Computed values

amorphous InGaZnO4 of low density (5.53 g/cm³), nearest metal to an H on metal at an O vacancy holding one H (charge +1) by r2SCAN (remark: such values missed their lab check; a learned potential made the glass; some sites include a lasting rearrangement of the glass) -> average magnitude of C_Q(⁶⁷Zn) over 4 such Zn sites 21.4 MHz, 4-site minimum of the magnitude of C_Q = eQV_zz/h for Zn-67 where the atom in question is Zn 19.2 MHz, max abs(C_Q) of ⁶⁷Zn over 4 sites where the atom is Zn 26.5 MHz, 1σ spread in the magnitude of C_Q(⁶⁷Zn) across 4 Zn sites 3.5 MHz, ⁷¹Ga QCC magnitude (C_Q), avg. of 14 sites where the metal is Ga 17.5 MHz, lowest absolute value of e²qQ/h (C_Q) for ⁷¹Ga among 14 such sites occupied by gallium 9.2 MHz